{"compound": "a-InGaZnO₄ (cooling rate 3 K/ps)", "system": "Zn atom (neighbours O at 1.87, 1.87 and 2.08 Å; nearest metal Zn at 2.92 Å; 2.12 Å from the defect) at an O vacancy (charge +1; the missing O was bonded to 1 Ga and 2 Zn; nearest metals Ga at 1.8 Å, Zn at 2.1 Å, Zn at 2.1 Å, Zn at 3.2 Å and Zn at 3.5 Å)", "method": "r²SCAN", "remark": "not checked against measurements; a learned potential made the glass; the isotropic part lacks core polarization; this form is never the stable one in HSE06", "isotropic value of the ⁶⁷Zn hyperfine A tensor [MHz]": -7.0, "smallest-magnitude principal value of the ⁶⁷Zn hyperfine tensor [MHz]": -2.3, "⁶⁷Zn HFC tensor principal value of intermediate magnitude [MHz]": -5.8, "⁶⁷Zn HFC tensor principal value of greatest magnitude [MHz]": -12.7}